Simulation summary

Cs2PbSnBi2 [Pnma] by DFT-r2SCAN (remark: with spin-orbit coupling) -> E$_{compound}$ − E$_{competing}$ phases 43 meV/atom
orthorhombic Cu$_3$NaO$_2$ [Ibam, no. 72] by DFT-r2SCAN -> shear elastic modulus 22 GPa, E-modulus 60 GPa
monoclinic Sc$_5$Se$_4$S$_2$ [C2/m, no. 12] by DFT-r2SCAN -> bulk modulus K 77 GPa
TlRaO3 [I4/mcm] by DFT-r2SCAN -> magnetic moment 0.0 μB/atom
hexagonal Tl$_2$S$_3$ [P6$_3$mc, no. 186], carriers: both by HSE06 with spin-orbit coupling where it matters, averaged at 300 K, over all directions -> ⟨m$_h$*⟩ (HSE06) 0.88 m_0
InAlSb2 [I-42d], carriers: holes by PBEsol, with HSE06's band energies -> μ$_p$ along the axis of maximum hole mobility, from full matrix elements 500 cm²/(V s), in-plane hole mobility (ab plane of a tetragonal, trigonal or hexagonal crystal) 500 cm²/(V s), μ$_p$ ∥ c (uniaxial crystal) 500 cm²/(V s), weighted hole mobility μ(m*$_{DOS}$/m$_e$)^(3/2) 170 cm²/(V s), hole momentum relaxation time 100 fs, magnitude of the thermoelectric power α for hole doping of 10¹⁸ cm⁻³ within that model 380 μV K⁻¹
K2BaMo2O8 [R-3m] by DFT-HSE06 -> computed min. direct gap 6.12 eV
orthorhombic Bi$_3$Ca$_7$O$_2$ [Cmmm, no. 65] by rev-vdW-DF2 -> magnetic moment 0.0 μB/atom
orthorhombic Sb$_2$SeS$_2$ [Pnma, no. 62] by r²SCAN+rVV10 -> magnetic moment 0.0 μB/atom
Mg3VS4 [Pm-3m] by DFT-HSE06 -> computed electronic band gap 3.1 eV
cubic Zn$_2$MgLu [Fm-3m, no. 225], (331) face by DFT-r2SCAN -> electron work function 3.9 eV
orthorhombic Ir$_3$Sn$_7$O$_{20}$ [Cmmm, no. 65] by DFT-r2SCAN -> shear elastic modulus 94 GPa, E-modulus 247 GPa
monoclinic Pd$_6$Fe [C2/m, no. 12] by DFT-r2SCAN -> magnetic moment 0.8 μB/atom
rhombohedral CdBiBa$_2$O$_6$ [R-3, no. 148] by DFT-r2SCAN -> magnetic moment 0.0 μB/atom
hexagonal Al$_4$CuO$_8$H$_3$ [P-6m2, no. 187] by DFT-r2SCAN -> shear elastic modulus 83 GPa, E-modulus 218 GPa
rhombohedral NbAlMg$_2$O$_6$ [R3, no. 146] by DD-r²SCANH with spin-orbit coupling -> computed electronic band gap 6.7 eV
MoBO4 [I4_1/amd] by r²SCANh -> magnetic moment 0.0 μB/atom
tetragonal Hg$_2$PoSe [I-42d, no. 122] by HSE06 with spin-orbit coupling -> signed inversion gap at the HSE06 level (positive if normal, negative if inverted) -1.50 eV
orthorhombic Al$_9$Ti [Cmmm, no. 65], (010) face by DFT-r2SCAN -> surface energy σ 1.1 J/m2
orthorhombic Ti$_2$HfGeN [Cmcm, no. 63] by DFT-r2SCAN -> shear elastic modulus 109 GPa, E-modulus 272 GPa
tetragonal AgIr$_2$HfMg$_2$ [P4/mmm, no. 123] by DFT-PBEsol -> ρ(300 K) for 8 nm × 8 nm wire 11.4 micro-ohm cm
triclinic ZrMg$_4$N$_4$ [P-1, no. 2] by DFT-HSE06 -> computed electronic band gap 2.4 eV
Mn5Si3-type Y$_5$Si$_3$ by phonons alone in r²SCAN, at 300 K -> electron MFP at 300 K (r²SCAN, incl. SOC correction if any) 3.4 nm, intrinsic (phonon-limited) resistivity ρ at 300 K 132.13 micro-ohm cm [experiment: resistivity = 102 μΩ cm (293 K)]
YPd2Sn [Fm-3m], spin-orbit: if heavy by Eliashberg theory (on r²SCAN's linear response, with PBEsol's spin-orbit correction) -> T$_c$ (iso. Eliashberg, r2SCAN, incl. any SOC correction) 6.3 K, r2SCAN superconducting critical temperature from the anisotropic Eliashberg equations with any spin–orbit coupling (SOC) correction applied 6.4 K, electron-phonon mass enhancement parameter λ at the r2SCAN level, after any spin-orbit coupling correction 2.01, ω$_{log}$ (r2SCAN, with any SOC correction) 3.5 meV, Sommerfeld constant from r2SCAN with any spin-orbit coupling correction included 12.92 mJ/(mol K²), London magnetic penetration depth of the defect-free crystal (r2SCAN plus any SOC correction) 76 nm